When a 2-atom Pt cluster on bare RuO2(110) (lowest form found, unreacted with the surface) is calculated with DFT-PBEsol (remark: the same calculation in r2SCAN+rVV10 missed its lab check; the slab's magnetism may be an artefact), the binding energy per atom relative to isolated adatoms (positive = bound) is 0.83 eV, the binding energy of one atom to the rest of the adsorbed cluster, relative to an isolated adatom (positive if bound) is 1.66 eV and the formation energy per atom relative to the bulk metal is 1.91 eV.

We ran rev-vdW-DF2 on an adsorbed 2-atom Fe cluster on hydroxylated monoclinic-phase HfO₂(1̄11) carrying 2.3 terminal and 2.3 bridging OH per nm² (most stable configuration found, no reaction with the surface) (remark: the same calculation in r2SCAN+rVV10 missed its lab check; may include a change of the surface itself; a cluster changed between flat and heaped in this method) and found that its binding energy per atom relative to isolated adatoms (positive = bound) is 0.78 eV, its binding energy of one atom to the rest of the adsorbed cluster, relative to an isolated adatom (positive if bound) is 1.55 eV, its formation energy per atom relative to the bulk metal is 2.44 eV and its binding energy per atom relative to free atoms (positive = bound) is 2.59 eV.

When Rh_2/(2×1)-O/Mo(110) (θ_O = 0.5 ML, O at 3-fold hollow sites) (most stable structure found, including reactions with the surface) is calculated with RPBE (remark: the same calculation in r2SCAN+rVV10 missed its lab check; may include a change of the surface itself; it reacts with the surface, and a lower structure may well be missing), the binding energy per atom relative to isolated adatoms (positive = bound) is 0.12 eV.

When an adsorbed Ru 5-mer on clean rutile-type TiO₂(110) (most stable configuration found, no reaction with the surface) is calculated with DFT-PBEsol (remark: the same calculation in r2SCAN+rVV10 missed its lab check; the intact adatom is only metastable; depends on the slab's thickness), the binding energy per atom relative to isolated adatoms (positive = bound) is 1.72 eV and the binding energy of one atom to the rest of the adsorbed cluster, relative to an isolated adatom (positive if bound) is 2.56 eV.

When a 4-atom Pd cluster on α-cristobalite SiO2(101) with 4.9 F per nm² (lowest form found, unreacted with the surface) is calculated with r2SCAN+rVV10 (remark: this method missed its lab check; an atom lies within the surface), the binding energy per atom relative to isolated adatoms (positive = bound) is 1.18 eV and the binding energy of one atom to the rest of the adsorbed cluster, relative to an isolated adatom (positive if bound) is 2.49 eV.

We ran RPBE on a 6-atom Bi cluster on bare TaC(100) (lowest form found, unreacted with the surface) (remark: the same calculation in r2SCAN+rVV10 missed its lab check) and found that its binding energy per atom relative to isolated adatoms (positive = bound) is -0.12 eV, its binding energy of one atom to the rest of the adsorbed cluster, relative to an isolated adatom (positive if bound) is -0.34 eV, its binding energy per atom relative to free atoms (positive = bound) is 2.15 eV, its reaction energy for dissociation into adsorbed fragments of 4 and 2 atoms is 0.02 eV and its reaction energy for dissociation into adsorbed fragments of 3 and 3 atoms is -0.17 eV.

When a 4-atom Nb cluster on bare GaAs(110) (lowest form found, unreacted with the surface) is calculated with rev-vdW-DF2 (remark: the same calculation in r2SCAN+rVV10 missed its lab check; a much lower form counts as reacted only by a slightly stretched bond; a larger cell may hold a lower, longer shape; rests on an intact structure that is metastable against reacting with the surface; a cluster reacted with the surface in this method; the flat form isn't level), the binding energy per atom relative to isolated adatoms (positive = bound) is 0.87 eV, the formation energy per atom relative to the bulk metal is 1.53 eV and the reaction energy for dissociation into adsorbed fragments of 2 and 2 atoms is 1.35 eV.

We ran HSE06+D3(BJ)//r2SCAN+rVV10 on Mn_4 on clean InP(110) (most stable configuration found, no reaction with the surface) (remark: the same calculation in r2SCAN+rVV10 missed its lab check; an atom lies within the surface; the intact adatom is only metastable; rests on an intact structure that is metastable against reacting with the surface; its magnetic state differs between methods) and found that its binding energy per atom relative to isolated adatoms (positive = bound) is 0.34 eV.